{"compound": "GeSi2", "space_group": "I4_1/amd", "system": "under biaxial strain of +0.8% in the (001) plane", "method": "HSE06", "calculated lowest direct band-gap energy E_dir [eV]": 0.943}
{"compound": "Zr2InAl", "space_group": "Cmmm", "method": "r²SCAN", "electron-phonon resistivity at 300 K [μΩ cm]": 20.5}
{"compound": "CrFe4Co", "space_group": "F-43m", "system": "on the lattice of CrFe4Pd", "method": "HSEsol", "calculated bandgap [eV]": 0.00}
{"compound": "CaPdRuSi2", "space_group": "I-4m2", "method": "HSE06", "compression modulus [GPa]": 129}
{"compound": "TiIrRhAl6", "space_group": "P4mm", "method": "PET-OMat-S (machine-learned potential)", "elastic stiffness c44 [GPa]": 59.18, "Poisson's ratio (Voigt–Reuss–Hill average)": 0.294, "isotropic aggregate VP [km s⁻¹]": 5.748, "polycrystalline transverse sound velocity [km s⁻¹]": 3.102, "Debye temperature ΘD from the average sound velocity [K]": 394.0}
{"compound": "Ti2V2GeSi", "space_group": "P4mm", "method": "GGA-PBEsol", "heat of formation [eV per atom]": -0.68}
{"compound": "MgPb2S2Se", "space_group": "Immm", "method": "GGA-PBEsol", "remark": "doubtful", "one-third of the trace of the high-frequency dielectric tensor": 12.59, "n∞ (orientational average)": 3.549}
{"compound": "Ca3SeC3", "space_group": "Cmmm", "system": "+0.5% uniaxial strain parallel to [010]", "method": "r²SCAN", "frequency of the lowest Γ-point optical mode (negative values denote imaginary frequencies) [1/cm]": 60.64}